At the DD-RSH-CAM level, interstitial Mg in trigonal Te (P3121) shows a shortest Mg–Te bond length, q = +2 of 2.84 Å.